Simulation summary

crystal & space group & method & remark & energy of mixing from SrO2 and CaO2 in the C2/c structure [meV/atom] \\
\hline
monoclinic SrCaO$_{4}$ & P2/c & MS2 & doubtful: it includes the strain energy of another functional's geometry & 15.21 \\